hybrid DFT (HSE06) gives Ba2Sn2S5O (I4/mmm) (remark: doubtful) a density of states within about 0.4 eV of the Fermi level of 0.285 states/eV per atom.

BEEF-vdW gives Al-site Ga (Ga_Al) (next to 4 Al, 2 Nb, 4 Ni and 4 Ru) in NbRu2NiAl2 (Amm2) (x_Ga = 25%) a density of states within about 0.4 eV of the Fermi level of 0.593 states/eV per atom.

DFT (r2SCAN) predicts that K2AgVCl6 (P-3m1) (remark: doubtful: the run may have ended in a false, metastable or unconverged electronic or spin state) has a density of states within about 0.4 eV of the Fermi level of 0.329 states/eV per atom, a spin polarisation near the Fermi level of 99.07 % and a largest spin moment on one atom of 1.890 μB.

hybrid DFT (HSE06) predicts that Sc4Hf3TaN8 (R-3m) has a density of states within about 0.4 eV of the Fermi level of 0.206 states/eV per atom.

r²SCAN+D3(BJ) gives TaSn3S4Se4 (Pm) a density of states within about 0.4 eV of the Fermi level of 0.233 states/eV per atom.

DFT (r2SCAN) predicts that dihafnium nitride (P-3m1) has a density of states within about 0.4 eV of the Fermi level of 0.597 states/eV per atom, a shear modulus (Hill average) of 112.4 GPa, a Young's modulus (Hill average) of 281.6 GPa, an elastic constant C11 of 375.2 GPa, an elastic constant C12 of 76.32 GPa and an elastic constant C13 of 108.0 GPa.

DFT (PBEsol) gives La-site K (K_La) in MgLa2Rh3Ge4 (P-4m2) (sublattice concentration 1/8) a density of states within about 0.4 eV of the Fermi level of 0.619 states/eV per atom.

HISS gives neutral Zr on the Ti site (Zr_Ti) in ordered Zr0.6Ti0.4N (I4/mmm) (simulation box of 50 atoms) a density of states within about 0.4 eV of the Fermi level of 0.322 states/eV per atom.

DFT (r2SCAN) gives Y-site Lu (Lu_Y) in Y2Pt2Bi (P4/mbm) (sublattice concentration 1/12) (remark: doubtful) a density of states within about 0.4 eV of the Fermi level of 0.387 states/eV per atom.

hybrid DFT (HSE06) gives Nb-site Pd (Pd_Nb) in niobium monosulfide (P-3m1) (sublattice concentration 1/18) a density of states within about 0.4 eV of the Fermi level of 0.414 states/eV per atom.

DFT (r2SCAN) gives Bi-site Sb (Sb_Bi) (5-fold site) in BaRhPdBi2 (P-1) (sublattice concentration 1/12) a density of states within about 0.4 eV of the Fermi level of 0.573 states/eV per atom.

DFT (PBEsol) predicts that Zr4ZnGa (I422) has a density of states within about 0.4 eV of the Fermi level of 0.983 states/eV per atom.